Computed values

When a 2D form of HfZr₂Se₆ (space group #162) (1-layer-thick film) is calculated with PBE+D3(BJ), the formation energy from the elements is -1.24 eV/atom.